| compound | space group | case | functional | remark | result |
|---|---|---|---|---|---|
| CH3CHO adsorbed on Ni(111) | - | - | detailed balance with unit sticking on r2SCAN+rVV10//rev-vdW-DF2 | the same calculation in rev-vdW-DF2 missed its lab check on binding energies | log10 of the desorption rate constant in s⁻¹ (200 °C) 6.0; log10 of the desorption rate constant in s⁻¹ (300 °C) 8.0; log10 of the desorption rate constant in s⁻¹ (400 °C) 9.4 |
| hydrogenated amorphous silicon (a-Si:H) containing 10% hydrogen (H$_{12}$Si$_{108}$ supercell) | - | reaction Si-H + NH3 → Si-NH2 + H2 of one molecule with one Si-H bond, single 1.5 Å Si–H bond, a low-TS choice, attacked Si with r(Si–H) = 1.50 Å and r(Si–Si) = 2.32, 2.36, 2.37 Å, leaving H linked to 1 Si | PBE0-D3(BJ) on r2SCAN+rVV10 geometries | a learned potential made the glass | computed gap of the cell at Γ (before the molecule comes) 2.23 eV; computed gap of the cell at Γ (with the molecule beside it, before it reacts) 2.23 eV; computed gap of the cell at Γ (in the product) 2.24 eV |
| C replacing O near the interface of an amorphous HfO$_2$ layer on amorphous In$_3$GaZn$_2$O$_8$ | - | within non-crystalline In$_3$GaZn$_2$O$_8$, 6.4 Å from interface no. 2 | TASK | one site in one model; shallow levels aren't counted; includes a wider rearrangement of the stack | stable charge with the Fermi level at the VBM of amorphous In3GaZn2O8 6 e; stable charge with the Fermi level at the CBM of amorphous In3GaZn2O8 4 e |
| amorphous In-Ga-Zn oxide (In:Ga:Zn = 2:1:3) | - | In atom (neighbours O at 2.12, 2.17, 2.18 and 2.29 Å; H at 1.82 Å; nearest metal Zn at 2.99 Å; 1.82 Å from the defect) at an O vacancy holding two H (charge 0; as two H on metals; the missing O was bonded to 3 In and 1 Zn; nearest metals In at 2.0 Å, Zn at 2.3 Å, In at 2.5 Å, In at 2.5 Å and Zn at 2.6 Å) | LAK on r2SCAN geometries | such values missed their lab check, which had only other elements; a learned potential made the glass | quadrupole coupling C_Q of ¹¹⁵In 214 MHz; field-gradient asymmetry η 0.86 |
| transfer of one hydrogen atom from SiH$_2$I$_2$* to the surface, leaving SiHI$_2$*, on Cl-modified CoSi(100) (Co/Si-terminated, 8.5 preadsorbed Cl/nm²) | - | supercell area of 1.17 nm² | harmonic transition-state theory on RPBE//rev-vdW-DF2 | the surface itself rearranges; the layer rearranges into a higher form than its reference, and a lower one may exist | log10 of the backward rate constant in s⁻¹ (300 °C, per site at unit coverages) 7.6 |
| wurtzite GaN | P63mc | Ge on Ga's site next to interstitial N, charge +1, spin 1/2, about C1 symmetry, nucleus: N with 1 N at 1.33 Å and 2 Ga at 1.89 to 1.90 Å, part of the defect and with the most spin | HSE06 hybrid DFT | - | net p spin on the atom (in its PAW sphere) 0.359 electrons |
| H_i migration along the (110) twin boundary of MnP-structure NiSi | - | - | RPBE | not checked against measurements | migration barrier (along [001]) 0.26 eV; migration barrier (along [1-10]) 0.26 eV; migration barrier in the easiest direction minus the bulk's 0.00 eV; migration barrier in the easiest direction minus the bulk's, plus the segregation energy -0.08 eV |
| the aqueous cleavage of the Si-N bond of Si(NH2)(OH)2-N(SiH3)2 (a cluster model of silicon nitride) by H3PO4 with H3O⁺ | - | 3 further explicit waters, etchant at 1 mol/L, its parts already together, associative path | PBE0-D3(BJ)/SMD//B3LYP-D4 | this method missed its lab check; probably overstates the barrier, as another protonated group would leave first; ωB97M-V's Si-N barriers are far below those from measured etch rates | Gibbs energy barrier at 25 °C (largest rise from the reactants or any minimum reached first) 36.5 kJ/mol; log10 of the Eyring rate per bond in s⁻¹ (25 °C, 1 mol/L of preassociated etchant) 6.4 |
| substitutional C on the Si site near the SiO$_2$/4H-SiC(11$\bar{2}$0) interface | - | 2.1 Å into the amorphous SiO2 from interface 2, at a site bonded to 4 O, Fermi level at the VBM of 4H-SiC, against graphite and Si | HSE06 hybrid DFT | one site in one model; not converged with the cell's size; not checked against measurements | formation energy (charge +2) 5.64 eV |
| monoclinic HfO$_2$ | - | defect pair of N at the O position and Y at the Hf position (NO–YHf), charge +3, spin 1/2, on the O site with 3 Hf at a mean 2.08 Å, about C1 symmetry, nucleus: Hf with 7 O at 2.03 to 2.31 Å, 3.08 Å from the atom with the most spin | r2SCAN on HSE06 geometries | - | net spin on the atom (in its Voronoi cell) 0.010 electrons |
| amorphous In-Ga-Zn-O (In:Ga:Zn = 3:2:1) | - | In atom (bonded to 5 O; 3.86 Å from the defect) at an O vacancy holding one H (charge +1; as H on metal; the missing O was bonded to 2 In, 1 Ga and 1 Zn; nearest metals In at 2.0 Å, In at 2.1 Å, Ga at 2.7 Å, Zn at 2.9 Å and Zn at 3.0 Å) | r2SCAN meta-GGA | not checked against measurements; a learned potential made the glass; without the cell's charged background, about 0.2 eV higher per unit of positive charge; with the core hole its sign may differ | initial-state In 1s binding-energy shift (relative to its element's mean in the defect-free film) 0.32 eV; initial-state In 1s binding-energy shift (relative to the same atom without the defect) -0.10 eV |
| monoclinic Ga$_2$O$_3$ | - | defect pair of Be at the Ga position and Sn at the Ga position (BeGa–SnGa), charge 0, on the Ga site with 4 O at 1.84 to 1.87 Å and the Ga site with 6 O at 1.94 to 2.08 Å, atom: O with 1 Be at 1.91 Å, 1 Sn at 2.04 Å and 2 Ga at 2.09 to 2.10 Å, 1.9 Å from the defect | HSE06 ΔSCF on r2SCAN geometries | such values missed their lab check | core-level O 1s binding-energy shift (relative to the same site in the perfect crystal) -0.40 eV; core-level O 1s binding-energy shift (relative to the mean over O's sites in the perfect crystal) -0.30 eV |